Simulation summary

## tetragonal Sr3In2O5Te (P4/mmm)
HSE results
theoretical smallest valence-to-conduction band gap at the same k-point: 1.139 eV
shear modulus (VRH average): 36.41 GPa
Hill-averaged Young's modulus: 95.61 GPa
elastic stiffness constant C11: 154.1 GPa
elastic stiffness constant C12: 109.9 GPa
elastic stiffness constant C13: 46.49 GPa

## PbP2O6F2 (P-3)
optPBE-vdW results
electron effective mass m*: 1.22 m_0